Calculated properties

formula  space group  method  result
Cs2GeSe4  C2/m, monoclinic  r2SCAN+rVV10  conduction-band effective mass along b 0.46 mₑ; me* at 3° from c 1.4 mₑ; conduction-band effective mass 3° off the bc-plane normal 4.0 mₑ
SrZnSbBr  R-3m  r2SCAN+rVV10  ab-plane effective electron mass 0.067 mₑ